- 2H-TaS2 (space group P63/mmc), P substituting for S, 1 in 16: SCAN+rVV10 (remark: doubtful: the cells may differ in a second way, such as a distortion that only some of them made, so their differences needn't come from the stated change) density of states N(E) averaged over approximately E_F ± 0.4 eV 0.581 states/eV per atom
- alpha-W: LDA density of states N(E) averaged over approximately E_F ± 0.4 eV 0.557 states/eV per atom
- Lu2S2Te (space group Immm), (010) surface, 10.4 Å film: GGA-PBEsol ionization energy 5.54 eV
- CsO3Cl (space group R3m): GGA-PBEsol E_f -0.87 eV/atom; vs lab value: formation enthalpy = -412 kJ/mol, or -0.854 eV/atom (298.15 K)
- Sc₅As₄Se(010) (space group Immm), 5.4 Å thick film: r2SCAN+SOC (remark: doubtful: it includes the strain energy of another functional's geometry) surface energy per unit area 0.71 J/m^2
- LiLa₂FeO₆ (space group R-3), magnesium dopant on an iron site (MgFe), substitution level 1/4: r2SCAN+rVV10 (remark: not the ground state) total magnetic moment per cell 6 Bohr magnetons, maximum local spin moment 2.470 Bohr magnetons
- MnNb2S6 (space group C2/m), sheet, 1 layer: r2SCAN+rVV10 (remark: not the ground state) vacuum work function 5.94 eV
- Hf₃Zr₂S₉Te (space group Cm): r2SCAN+D3(BJ) theoretical E_g^dir 0.430 eV
- Tl₂MnGeCl₆ (space group R-3), neutral germanium antisite on the thallium site (GeTl), 30-atom supercell: r2SCAN+rVV10 (remark: not the ground state) total magnetic moment per cell 16 Bohr magnetons, maximum local spin moment 4.517 Bohr magnetons
- CsKMgCdSb₂ (space group Pmm2): r²SCAN average volume per atom 35.2 Å³/atom
- TaCo₄Al₅(101) (space group P4/mmm), 8.3 Å thick film: vdW-DF (remark: doubtful: it includes the strain energy of another functional's geometry) surface energy per unit area 2.45 J/m^2
- ordered Ba₀.₂₅Ca₀.₇₅Se (space group P4/mmm): EV93 theoretical band gap 2.44 eV
- B₈N₃P₄As (space group Pmm2), aluminum dopant on a boron site (AlB) (site 1 of 6), substitution level 1/32: SCAN+rVV10 (remark: doubtful: it includes the strain energy of another functional's geometry) energy of substitution 0.16 eV
- Sr₂Mg₂SiGe (space group P4mm), lead dopant on a magnesium site (PbMg), substitution level 1/8: r²SCAN density of states N(E) averaged over approximately E_F ± 0.4 eV 0.234 states/eV per atom
- Sc₅Ni₄Zn(101) (space group P4/mmm), 12.4 Å thick film: GGA-PBEsol surface energy per unit area 1.93 J/m^2
- Li4SrAs2 (space group R-3m), (11-20) surface, 6.6 Å film: HSE06 mean NN distance 2.570 Å, distance between the top and bottom atomic planes of the slab 4.429 Å, closest atom–atom distance 2.398 Å
- CaLa₂Zn(110) (space group P4mm), 5.2 Å thick film: GGA-PBEsol density of states N(E) averaged over approximately E_F ± 0.2 eV 1.416 states/eV per atom
- CoPtCu₄(10-10) (space group P-3m1), 9.0 Å thick film: HSE12s theoretical band gap 0.00 eV
- NiAs-type SnCu (space group P63/mmc): HSE06 density of states N(E) averaged over approximately E_F ± 0.4 eV 0.286 states/eV per atom
- Nb₃Se₂, neutral niobium-site vacancy (VNb) (10-fold site) in a sheet, 45-atom supercell: r2SCAN+SOC density of states N(E) averaged over approximately E_F ± 0.4 eV 0.404 states/eV per atom
- CsVN₂ (space group Fd-3m): HSE06 theoretical band gap 1.26 eV
- ordered Zr₀.₈Ti₀.₂N (space group I4/m), neutral zirconium-site vacancy (VZr), relative to the pure elements, supercell of 30 atoms: r2SCAN+SOC (remark: doubtful: it includes the strain energy of another functional's geometry) formation energy 2.49 eV
- Ba₃CaMg(001) (space group Cmcm), 9.3 Å thick film: r2SCAN+SOC surface energy per unit area 0.35 J/m^2
- MnFe₃Co (space group I4mm), neutral iron-site vacancy (VFe) (next to 4 Fe and 4 Mn), 25-atom supercell: r²SCAN (remark: doubtful: the cells may be in different spin or electronic states, so their differences needn't come from the stated change) density of states N(E) averaged over approximately E_F ± 0.4 eV 0.710 states/eV per atom, spin polarization around the Fermi energy 18.25 %, total magnetic moment per cell 54.01 Bohr magnetons, maximum local spin moment 2.875 Bohr magnetons
- Sc₈N₅ (space group R-3m), neutral scandium interstitial (Scᵢ), Sc-rich environment, 52 atoms per supercell: r2SCAN-L (remark: doubtful: it includes the strain energy of another functional's geometry) formation energy 5.03 eV
- Pb₂CdSnSe₄(11-20) (space group R3m), 10.5 Å thick film: revTPSS (remark: doubtful: it includes the strain energy of another functional's geometry) surface energy per unit area 0.36 J/m^2
- Sn₂GeTeSe₃ (space group Cm): PET-OMAD-S (machine-learned potential) G_H 17.85 GPa, Hill Young's modulus E_H 47.21 GPa, Γ-point frequency of the computational cell's topmost phonon branch 190.5 cm⁻¹, energy relative to the composition-weighted average of Sn₂GeTe₄ and Sn₂GeSe₄ in their C2/m forms 8.290 meV/atom, Poisson's ratio ν_H in the Hill approximation 0.322, polycrystalline longitudinal sound velocity 3.331 km/s
- LiTlZnSe₂ (space group C2/m), neutral zinc antisite on the thallium site (ZnTl), relative to the pure elements, supercell of 30 atoms: r²SCAN formation energy 1.73 eV
- Sr₅MgIn₄(110) (space group P4/mmm), 8.6 Å thick film: PET-OMat-S (machine-learned potential) surface energy per unit area 0.45 J/m^2
- BaSrBi2Cu2S6 (space group Amm2): MS2 (remark: doubtful) harmonic average of the effective mass of holes over crystal directions 1.908 m0
- PtPd2Te3Se3 (space group P3m1), (11-20) surface, 3.9 Å film: r²SCAN vacuum work function 4.75 eV
- Hf₆Fe₅Ni(001) (space group Immm), 6.6 Å thick film: r²SCAN (remark: doubtful) vacuum work function 4.34 eV